Crystal  System  Theory  Remark  Result
F-terminated Ge(100)-(2×1) (one F per dimer atom)  etch step (*Ge)2(*GeF)GeF + H2O(g) → (*Ge)2GeF(OH) + *GeHF (H2O breaking the Ge-Ge dimer bond), 1.28 nm² cell  HSE06-D3(BJ)//r²SCAN+rVV10  its k-points omit Γ, so the gap may be too wide  computed gap of the thin slab with its surface states (before the step) 1.74 eV; highest occupied level of the slab (before the step, relative to vacuum) -7.59 eV; lowest unoccupied level of the slab (before the step, relative to vacuum) -5.85 eV; computed gap of the thin slab with its surface states (with the products adsorbed) 1.78 eV
(0001) face of alpha-quartz SiO₂ bearing 9.7 geminal silanols per square nanometer  etch step (*O)SiF3 + HF(g) + MeOH(g) → *OH + CH3OH(g) + SiF4(g) (HF breaking the last Si-O back bond, with MeOH as the proton's relay; once the site has reacted with 1 HF), 1.44 nm² cell  HSE06-D3(BJ)//r²SCAN+rVV10  -  computed gap of the thin slab with its surface states (before the step) 7.45 eV; highest occupied level of the slab (before the step, relative to vacuum) -9.12 eV; lowest unoccupied level of the slab (before the step, relative to vacuum) -1.67 eV; computed gap of the thin slab with its surface states (after the step, with any gaseous product gone) 7.41 eV; highest occupied level of the slab (after the step, with any gaseous product gone, relative to vacuum) -9.06 eV; lowest unoccupied level of the slab (after the step, with any gaseous product gone, relative to vacuum) -1.65 eV
otherwise clean Si(111)-2×2 with adatoms  reaction Br* + H* → HBr(g) (recombinative desorption) at an adatom and the nearest rest atom (Ge-Br and Ge-H), 1.54 nm² cell  HSE06-D3(BJ)//r²SCAN+rVV10  its k-points omit Γ, so the gap may be too wide  computed gap of the thin slab with its surface states (before the step) 1.03 eV; highest occupied level of the slab (before the step, relative to vacuum) -5.51 eV; lowest unoccupied level of the slab (before the step, relative to vacuum) -4.49 eV; computed gap of the thin slab with its surface states (after the step, with any gaseous product gone) 1.03 eV; highest occupied level of the slab (after the step, with any gaseous product gone, relative to vacuum) -5.20 eV; lowest unoccupied level of the slab (after the step, with any gaseous product gone, relative to vacuum) -4.17 eV
β-Si₃N₄(0001) with 6.0 Si-H and 6.0 NH per nm²  etch step (*N)2(*NH)SiH + HCl(g) → (*N)2(*NH)SiCl + H2(g) (HCl replacing H), 1.50 nm² cell  r²SCAN+rVV10  -  computed gap of the thin slab with its surface states (before the step) 4.52 eV; computed gap of the thin slab with its surface states (at the transition state) 4.18 eV; computed gap of the thin slab with its surface states (after the step, with any gaseous product gone) 4.56 eV
amorphous Si₂N₂O terminated with 1.7 NH₂, 3.4 OH and 3.4 NH groups per nm²  etch step (*NH)(*O)SiF2 + HF(g) + NH3(g) → (*NH)SiF3 + *OH + NH3(g) (HF breaking the Si-O back bond, with NH3 as the proton's relay; once the site has reacted with 1 HF), at the Si that starts bonded to F at 1.58, F at 1.60, O at 1.62 and N at 1.68 Å, whose 1.62 Å bond breaks, 1.18 nm² cell  HSE06-D3(BJ)//r²SCAN+rVV10  one patch of a glass that a learned potential made; one site of one small amorphous model; the surface is metastable, as it has a lower form  computed gap of the thin slab with its surface states (before the step) 5.13 eV; highest occupied level of the slab (before the step, relative to vacuum) -6.18 eV; lowest unoccupied level of the slab (before the step, relative to vacuum) -1.05 eV